Calculated properties

Formula & Symmetry & System & Method & Computed energy band gap [eV] \\
\hline
Ge$_3$N$_8$Sn$_3$ & P$\bar{6}$ & under biaxial strain of -3% in the (0001) plane & HSE06@PBE & 2.18 \\